Within scalar-relativistic MP2, a pair of neutral Sn and Hg atoms in vacuum (lowest electronic state found, head-on collision, by centre-of-mass energy) (remark: not checked against measurements) is found to have a r_min at 1 eV of 2.200 angstrom, a r_min at 3 eV of 2.039 angstrom, a r_min at 10 eV of 1.803 angstrom, a r_min at 30 eV of 1.559 angstrom, a r_min at 100 eV of 1.284 angstrom and a r_min at 300 eV of 1.028 angstrom.
t-phase Hf₀.₅Zr₀.₅O₂ (space group P42/nmc) with 6.25 cation% Ti (clamped to the polar phase's (001) plane at +1% biaxial strain, in its own lowest orientation, one quasi-random Hf15Zr15Ti2O64 cell) was studied in HSE06 on r²SCAN+rVV10 geometries (remark: not checked against measurements; the tetragonal cell is distorted, and is tetragonal only on average), where its computed band-gap energy (counting any defect levels) equals 5.20 eV.
A Ga atom (with a share of the trapped electrons; neighbours O at 1.82, 1.84 and 1.90 Å; nearest metal In at 2.90 Å; 1.59 Å from the defect) at an O vacancy (charge 0; the missing O was bonded to 2 In and 1 Ga; nearest metals Ga at 1.6 Å, In at 1.8 Å, In at 1.9 Å, In at 3.1 Å and Ga at 3.3 Å) in amorphous 4:2:3 indium-gallium-zinc oxide was studied in r²SCAN (remark: not checked against measurements; a learned potential made the glass; with the core hole its sign may differ), where its Ga 1s BE shift (initial state only) vs. mean Ga BE of the defect-free film equals 0.51 eV and its initial-state Ga 1s core-level binding energy shift relative to the same atom in the defect-free structure equals 0.51 eV.
The etch step (*N)3Si(NH2) + HF(g) → (*N)3SiF + NH3(g) (HF replacing NH2) on β-Si3N4(10-10) with 4.5 NH2 and 4.5 NH per nm² (1.32 nm² cell) was studied in HSE06-D3(BJ)//r²SCAN+rVV10 with a CCSD(T) cluster correction (remark: r2SCAN+rVV10 missed its lab check on barriers; a higher saddle may lie on the way; the saddle covers only a later part of the step; the saddle covers only part of the step), where its energy barrier for the back reaction from the adsorbed product complex equals 1.75 eV.